First-principles data

Within PBEsol, the titanium niobium silicide TiNbSi (space group #189) is found to have a formation energy of -0.73 eV per atom.
Within PBEsol, La6BiSe5 (space group C2/m) is found to have a formation energy of -1.85 eV per atom.